DFT results

[r²SCAN+rVV10] substitutional In on the W site in freestanding 2H-WSe2 monolayer (remark: not checked against measurements): formation energy when neutral (from solid In and bcc W) = 3.81 eV
[r²SCAN+rVV10] substitutional Rh on the W site in freestanding 2H-WS2 monolayer (remark: not checked against measurements): neutral defect formation energy E_f with respect to fcc rhodium and bcc tungsten = 3.79 eV
[hybrid DFT (HSE06)] substitutional In on the S site in freestanding 2H-MoS2 monolayer (remark: not checked against measurements): formation energy of the neutral defect relative to solid In and α-S = 2.90 eV
[r²SCAN+rVV10] W_Mo–H_ad complex in free-standing monolayer 2H-MoSe2 (remark: the same atoms are lower as another defect; not checked against measurements): formation energy when neutral (from bcc W, H2 gas and bcc Mo) = 2.14 eV